Computed values

formula; symmetry; case; method; remark; result
monoclinic HfO2; P21/c; P on Hf's site, net spin 0 μB at charge +1 and 1 μB at charge 0, in a metastable form at charge 0; HISS; "one charge is never the lowest (negative U); such values missed their lab check"; "Franck–Condon energy E_FC in final charge state +1, from the ground-state geometry of initial charge state 0 1.43 eV; Huang–Rhys factor in charge state +1, starting from the geometry of charge state 0 45; effective phonon energy ħΩ in charge state +1, along the +1/0 configuration coordinate 28 meV; effective phonon energy ħΩ in charge state 0, along the +1/0 configuration coordinate 27 meV"
β-silicon nitride; -; Si antisite on the N site (SiN), on the N site with 3 Si neighbours at a mean 1.74 Å, net spin 1 μB at charge 0 and 0 μB at charge -1, in a metastable form at charge 0; HISS; "one charge is never the lowest (negative U); such values missed their lab check"; "Franck–Condon energy E_FC in final charge state 0, from the ground-state geometry of initial charge state -1 1.07 eV; Huang–Rhys factor in charge state 0, starting from the geometry of charge state -1 36; effective phonon energy ħΩ in charge state 0, along the 0/-1 configuration coordinate 25 meV; Franck–Condon energy E_FC in final charge state -1, from the ground-state geometry of initial charge state 0 1.16 eV; Huang–Rhys factor in charge state -1, starting from the geometry of charge state 0 35; effective phonon energy ħΩ in charge state -1, along the 0/-1 configuration coordinate 29 meV"
wurtzite GaN; P63mc; Si on Ga's site next to a vacancy of N, net spin 1 μB at charge +3 and 0 μB at charge +2, in a metastable form at charge +2; HSE06; "one charge is never the lowest (negative U); the pair isn't bound at some charges; such values missed their lab check"; "Franck–Condon energy E_FC in final charge state +3, from the ground-state geometry of initial charge state +2 0.89 eV; Huang–Rhys factor in charge state +3, starting from the geometry of charge state +2 36; effective phonon energy ħΩ in charge state +3, along the +3/+2 configuration coordinate 22 meV; Franck–Condon energy E_FC in final charge state +2, from the ground-state geometry of initial charge state +3 1.00 eV; Huang–Rhys factor in charge state +2, starting from the geometry of charge state +3 36; effective phonon energy ħΩ in charge state +2, along the +3/+2 configuration coordinate 25 meV"
4H-silicon carbide; -; W in an interstitial position (Wᵢ), net spin 1 μB at charge +1 and 0 μB at charge 0; r2SCAN; such values missed their lab check; "Franck–Condon energy E_FC in final charge state +1, from the ground-state geometry of initial charge state 0 0.41 eV; Huang–Rhys factor in charge state +1, starting from the geometry of charge state 0 9.5; effective phonon energy ħΩ in charge state +1, along the +1/0 configuration coordinate 37 meV; Franck–Condon energy E_FC in final charge state 0, from the ground-state geometry of initial charge state +1 0.39 eV; Huang–Rhys factor in charge state 0, starting from the geometry of charge state +1 7.8; effective phonon energy ħΩ in charge state 0, along the +1/0 configuration coordinate 42 meV"
α-quartz silica; -; substitutional Cu on the Si site (CuSi), net spin 4 μB at charge +1 and 3 μB at charge 0; HISS; "the same atoms are lower as another defect; a lower electronic state was found; such values missed their lab check"; "Franck–Condon energy E_FC in final charge state +1, from the ground-state geometry of initial charge state 0 1.55 eV; Huang–Rhys factor in charge state +1, starting from the geometry of charge state 0 50; effective phonon energy ħΩ in charge state +1, along the +1/0 configuration coordinate 26 meV; Franck–Condon energy E_FC in final charge state 0, from the ground-state geometry of initial charge state +1 1.02 eV; Huang–Rhys factor in charge state 0, starting from the geometry of charge state +1 30; effective phonon energy ħΩ in charge state 0, along the +1/0 configuration coordinate 25 meV"
Si (silicon); -; substitutional Ti (TiSi), net spin 0 μB at charge 0 and 1 μB at charge -1; DD-r²SCAN; such values missed their lab check; "Franck–Condon energy E_FC in final charge state 0, from the ground-state geometry of initial charge state -1 0.03 eV; Huang–Rhys factor in charge state 0, starting from the geometry of charge state -1 1.1; effective phonon energy ħΩ in charge state 0, along the 0/-1 configuration coordinate 26 meV; Franck–Condon energy E_FC in final charge state -1, from the ground-state geometry of initial charge state 0 0.03 eV; Huang–Rhys factor in charge state -1, starting from the geometry of charge state 0 1.1; effective phonon energy ħΩ in charge state -1, along the 0/-1 configuration coordinate 26 meV"
InGaZnO4; P2/m; Au on Ga's site, with its cations ordered, net spin 1 μB at charge +1 and 0 μB at charge 0; DD-r²SCAN; such values missed their lab check; "Franck–Condon energy E_FC in final charge state +1, from the ground-state geometry of initial charge state 0 0.89 eV; Huang–Rhys factor in charge state +1, starting from the geometry of charge state 0 27; effective phonon energy ħΩ in charge state +1, along the +1/0 configuration coordinate 27 meV; Franck–Condon energy E_FC in final charge state 0, from the ground-state geometry of initial charge state +1 0.94 eV; Huang–Rhys factor in charge state 0, starting from the geometry of charge state +1 26; effective phonon energy ħΩ in charge state 0, along the +1/0 configuration coordinate 31 meV"